DFT results

Q: What does SCAN+rVV10 give for La$_2$C$_2$N$_4$ClF (Pm) (remark: doubtful)?
A: The electron effective mass is 1.91 m₀.

Task: estimate the TASK result for SrZrF6 (Fm-3m) (remark: doubtful).
Answer: electron effective mass 4.94 m₀

Task: estimate the r2SCAN meta-GGA result for MgAg$_2$SiS$_4$ (I-42m).
Answer: electron effective mass 0.25 m₀

Task: estimate the DFT (PBEsol) result for BaAg2F8 (I422).
Answer: electron effective mass 3.93 m₀

Task: estimate the HISS result for CsMg$_4$PAs$_2$ (P4/mmm) (remark: doubtful).
Answer: electron effective mass 0.35 m₀

Q: What does DFT (PBEsol) give for InAl$_3$AsPSb$_2$ (Cm)?
A: The electron effective mass is 0.17 m₀.

Task: estimate the r2SCAN meta-GGA result for BaGeTeO$_6$ (P-6c2).
Answer: electron effective mass 0.50 m₀

Task: estimate the r2SCAN meta-GGA result for Mg3HgO4 (Pmmm).
Answer: electron effective mass 0.26 m₀

Task: estimate the r2SCAN+SOC result for Pd$_3$PtAg$_2$S$_6$ (P-3m1) (remark: doubtful).
Answer: electron effective mass 0.29 m₀

Task: estimate the PBEsol+D3(BJ) result for ordered SrBr$_{1.75}$Cl$_{0.25}$ (P-43m).
Answer: electron effective mass 0.31 m₀

Q: What does r2SCAN+D3(BJ) give for PSeCl (R3m)?
A: The electron effective mass is 0.32 m₀.

Q: What does HISS give for Pb$_2$Cd$_2$S$_3$Te (Pm)?
A: The electron effective mass is 0.33 m₀.

Task: estimate the mTASK result for SnZrGe$_2$O$_7$ (C2) (remark: doubtful).
Answer: electron effective mass 1.12 m₀

Task: estimate the r2SCAN+rVV10 result for Y$_2$Si$_2$Se$_7$ (C2/m).
Answer: electron effective mass 0.32 m₀

Task: estimate the SCAN+rVV10 result for NaBiTi2O6 (Imm2) (remark: doubtful).
Answer: electron effective mass 1.75 m₀

Q: What does r2SCAN meta-GGA give for Mg8SSeTe6 (No. 6)?
A: The electron effective mass is 0.21 m₀.

Task: estimate the r2SCAN meta-GGA result for Cs$_5$HBr$_4$ (I4/m).
Answer: electron effective mass 0.66 m₀

Task: estimate the DFT (PBEsol) result for K$_2$BeO$_2$ (I4/mmm).
Answer: electron effective mass 0.49 m₀

Q: What does r2SCAN+rVV10 give for SnGeSeTe (P2$_1$/m)?
A: The electron effective mass is 0.22 m₀.

Task: estimate the DFT (PBEsol) result for Pb$_4$SnTe$_5$ (Immm) (remark: doubtful).
Answer: electron effective mass 0.12 m₀

Q: What does TASK give for Ga$_2$B$_2$N$_3$As (Cm)?
A: The electron effective mass is 0.28 m₀.

Q: What does HSE06 hybrid DFT give for MgCd$_2$ZnS$_4$ (P-42m)?
A: The electron effective mass is 0.20 m₀.

Q: What does DFT-LDA give for CsRb$_2$Au$_3$As$_2$ (R-3m)?
A: The electron effective mass is 0.15 m₀.

Q: What does r2SCAN meta-GGA give for Ga$_2$AlPAs$_2$ (I-4m2) (remark: doubtful)?
A: The electron effective mass is 0.33 m₀.

Task: estimate the DFT (PBEsol) result for ZrAuGa (F-43m).
Answer: electron effective mass 0.37 m₀

Task: estimate the BLYP result for RbKAuAs (Ama2).
Answer: electron effective mass 0.37 m₀

Q: What does DFT (PBEsol) give for Cd$_2$SnZn$_2$Te$_5$ (Imm2)?
A: The electron effective mass is 0.23 m₀.

Task: estimate the DFT-LDA result for Zn2SeCl2 (P-3m1).
Answer: electron effective mass 0.25 m₀

Q: What does DFT (PBEsol) give for K$_2$MgH$_3$F (Immm)?
A: The electron effective mass is 0.52 m₀.

Q: What does AK13 give for Ba$_2$CaV$_2$O$_8$ (R-3m)?
A: The electron effective mass is 3.02 m₀.

Task: estimate the HSEsol result for NaCdP (F-43m).
Answer: electron effective mass 0.07 m₀

Task: estimate the r2SCAN meta-GGA result for Si$_2$AsN$_3$ (P2$_1$) (remark: doubtful).
Answer: electron effective mass 0.72 m₀